1. AsTe (P63/mmc), started as wurtzite: PET-OMAD-S (machine-learned potential) formation energy per atom 0.28 eV per atom
2. Cs2AuAsCl6 (P4/mmm, no. 123): PET-MAD-S 1.6 (machine-learned potential) formation energy per atom -1.29 eV per atom
3. Hf2SnSiO8 (Pmmm, no. 47): LAK (remark: doubtful: it includes the strain energy of another functional's geometry) formation energy per atom -3.00 eV per atom
4. CrWSb2 (P-3m1, no. 164): r²SCAN (remark: doubtful: it includes the strain energy of another functional's geometry) formation energy per atom 0.34 eV per atom